## Al36Ga12N48:Sn at a strain of −2%
r2SCAN (Freysoldt) results
(+/−) CTL depth: 0.432 eV
effective correlation energy U_eff: -0.148 eV

## Al39Ga9N48:S at a strain of −1%
HSE (32% exact exchange) with Kumagai-Oba charge correction results
(+/−) CTL depth: 0.221 eV
effective correlation energy U_eff: 0.193 eV